Compound	Symmetry	System	Method	Remark	Result	lab value
rhombohedral NiCoGe2Si2	R3m	Pd substitutional on Co, 1 in every 4 substituted	r²SCAN	-	N(E) within ~0.4 eV of EF 0.252 states/eV per atom	-
α-cristobalite SiO2	P41212	(001) surface, 7.0 Å film	HSE06	-	CBM depth below vacuum 4.09 eV	SiO2 (phase not stated): electron affinity 0.9 eV
tetragonal HfNbC2 (hafnium niobium carbide)	P4/mmm	neutral missing C atom (next to 4 Hf and 2 Nb), 32-atom host supercell	GGA-PBEsol	-	average outward breathing displacement of the defect's nearest neighbours 0.079 Å; max. displacement of host atoms 0.136 Å	-
rhombohedral FeLaO3	R-3c	-	LDA	-	largest local spin magnetic moment μ_spin 3.879 Bohr magnetons	FeLaO3 (Pnma): ordered moment 4.6 μB (for Fe)
GaAl5N6	R3	Si substituting for Al (site 3 of 3), 1 in 20	GGA-PBEsol	doubtful: it includes the strain energy of another functional's geometry	energy of substitution 2.66 eV	-
hexagonal Si2CGe	P63mc	B substitutional on C, 1 in every 8 substituted	PBE+D3	-	N(E) within ~0.4 eV of EF 0.137 states/eV per atom	-
trigonal AlTlPAs	P3m1	(11-20) surface, 4.1 Å thick layer	PBE+D3	-	theoretical min. direct gap 1.935 eV	-
hexagonal NbHfCN	P-6m2	(11-20) surface, 5.6 Å thick layer	GGA-PBEsol	-	surface energy γ 1.83 J m⁻²	-
orthorhombic KFeCl3 (potassium iron chloride)	Pnma	(001) surface, 14.2 Å thick layer	GGA-PBEsol	-	CBM depth below vacuum 4.04 eV	-
cubic SnBaO3	-	neutral missing Sn atom, 35-atom host supercell	GGA-PBEsol	-	net magnetic moment of the simulation cell (spin only) 4 Bohr magnetons; largest local spin magnetic moment μ_spin 0.379 Bohr magnetons	-
LiBaBi	P-62m	(10-10) surface, 14.5 Å film	LDA	-	IP 2.85 eV	-
monoclinic Al-Cu compound AlCu	C2/m	(100) surface, 11.3 Å thick layer	LDA	doubtful	N(E) within ~0.2 eV of EF 0.358 states/eV per atom	-
GaAl2PAs2	P3m1	S substituting for As (next to 4 Al), 1 in 8	GGA-PBE	doubtful: it includes the strain energy of another functional's geometry	energy of substitution 0.16 eV	-
orthorhombic Ag-In-Sn compound AgInSn	Amm2	-	PBE+D3	-	mean carrier speed at the Fermi energy 11.08 10⁵ m/s	-
orthorhombic YNiC2 (yttrium nickel carbide)	Amm2	(010) surface, 9.0 Å thick layer	LDA	-	N(E) within ~0.2 eV of EF 0.418 states/eV per atom	-
trigonal MoSTe	P-3m1	two-dimensional (2D) nanosheet, 4 layers thick	PBE+D3(BJ)	-	mean NN distance 2.517 Å; thickness t measured between outermost atomic centres 23.08 Å; mean interlayer spacing ⟨d⟩ 6.610 Å	-